Calculated properties

At the rev-vdW-DF2 level, the reaction HCOOH* → CHOH* + O* on Ru(0001) precovered with 1.3 (EtCp) per nm² (1.59 nm² cell) (remark: this method missed its lab check on clean surfaces' barriers; the clean surface's cell may differ in width) shows a ΔETS relative to the clean surface (gas-phase reference for both) of 0.08 eV.

According to optB88-vdW//rev-vdW-DF2, the reaction Mo(PhEt)2* → Mo(cyclo[C(CHCH3)CHCHCHCHCH])(PhEt)* + H* on Mo(110) precovered with 9.1 NH per nm² (1.75 nm² cell, PhEt: ethylbenzene) (remark: the same calculation in rev-vdW-DF2 missed its lab check on clean surfaces' barriers; the layer rearranges into a higher form than its reference, and a lower one may exist; it binds differently on the clean surface) has a ΔETS relative to the clean surface (gas-phase reference for both) of 1.42 eV.

At the RPBE//rev-vdW-DF2 level, H2(ads) → 2 H(ads) on Rh(111) with 7.9 preadsorbed O atoms per nm² (slab cell with a surface area of 1.01 nm²) (remark: the layer rearranges into a higher form than its reference, and a lower one may exist; the search may have missed a lower arrangement of the layer; getting through the layer probably has a higher barrier; it binds differently on the clean surface) shows a ΔETS relative to the clean surface (gas-phase reference for both) of 0.67 eV.